[DFT-r2SCAN] diffusion of the pair of substitutional Cl and a vacancy on Ni sites along the Σ5 (210)[001] symmetric tilt grain boundary in CsCl-type NiAl (remark: not checked against measurements): segregation energy relative to the same defect in bulk NiAl (negative = favourable) = -1.79 eV